Calculated properties

According to r2SCAN, Al2I3Br3 (P31m) (temperature: 300, doping: 19) has an electron conductivity effective mass at room temperature and a carrier concentration of 10¹⁹ cm⁻³ of 0.73 m0, a N_v*K* for 10¹⁹ electrons/cm³ at room temperature of 1.0, a (S²σ)_max for electron doping along the highest-PF axis (CRTA, τ = 10 fs, T = 300 K) of 5.0 μW/(cm K²), a hole conductivity effective mass at room temperature and a carrier concentration of 10¹⁹ cm⁻³ of 0.61 m0, a p-type complexity factor N_v*K* at room temperature and p = 10¹⁹ cm⁻³ of 2.9 and a doping-optimized p-type power factor along the most favorable axis at room temperature for a 10 fs scattering time of 11.9 μW/(cm K²).
According to r2SCAN, GaCaTeBr3 (P3m1) (temperature: 300, doping: 19) has an electron conductivity effective mass at room temperature and a carrier concentration of 10¹⁹ cm⁻³ of 0.36 m0, a N_v*K* for 10¹⁹ electrons/cm³ at room temperature of 6.5, a (S²σ)_max for electron doping along the highest-PF axis (CRTA, τ = 10 fs, T = 300 K) of 32.4 μW/(cm K²), a hole conductivity effective mass at room temperature and a carrier concentration of 10¹⁹ cm⁻³ of 0.48 m0, a p-type complexity factor N_v*K* at room temperature and p = 10¹⁹ cm⁻³ of 1.4 and a doping-optimized p-type power factor along the most favorable axis at room temperature for a 10 fs scattering time of 5.4 μW/(cm K²).
At the r2SCAN level, PbGeTe2 (R3m) (temperature: 300, doping: 19) shows an electron conductivity effective mass at room temperature and a carrier concentration of 10¹⁹ cm⁻³ of 0.27 m0, a N_v*K* for 10¹⁹ electrons/cm³ at room temperature of 7.1, a (S²σ)_max for electron doping along the highest-PF axis (CRTA, τ = 10 fs, T = 300 K) of 51.1 μW/(cm K²), a hole conductivity effective mass at room temperature and a carrier concentration of 10¹⁹ cm⁻³ of 0.30 m0, a p-type complexity factor N_v*K* at room temperature and p = 10¹⁹ cm⁻³ of 12.7 and a doping-optimized p-type power factor along the most favorable axis at room temperature for a 10 fs scattering time of 34.7 μW/(cm K²).